Simulation summary

formula; symmetry; functional; E_inv (G0W0, negative for inverted bands) [eV]; G0W0 class margin [eV]
ordered GaSb₀.₁₂₅As₀.₈₇₅; F4̄3m, No. 216; G0W0 from HSE06 with spin-orbit coupling; 1.06; 1.06
ordered AlSb₀.₁₂₅As₀.₈₇₅; F4̄3m, No. 216; G0W0 from HSE06 with spin-orbit coupling; 1.96; 1.96
zinc-blende GaSb; F-43m; G0W0 from HSE06 with spin-orbit coupling; 0.84; 0.84
Ag₂HfTe₃; C2/m, No. 12; G0W0 from HSE06 with spin-orbit coupling; 1.19; 1.19
PtAs; P3̄m1, No. 164; G0W0 from HSE06 with spin-orbit coupling; -3.62; 0.15
Ga4Sb3As; P-43m; G0W0 from HSE06 with spin-orbit coupling; 0.63; 0.63
InGa₂Te₃; C2/m, No. 12; G0W0 from HSE06 with spin-orbit coupling; 1.88; 1.88
ordered Cd₀.₅Zn₀.₅SnSb₂; I4̄, No. 82; G0W0 from HSE06 with spin-orbit coupling; 0.03; 0.03
GeAs₂Te₄; R3̄m, No. 166; G0W0 from HSE06 with spin-orbit coupling; 0.47; 0.47
In₂GeS; I4̄2d, No. 122; G0W0 from HSE06 with spin-orbit coupling; 0.81; 0.81
chalcopyrite CdSnSb₂; -; G0W0 from HSE06 with spin-orbit coupling; -0.05; 0.05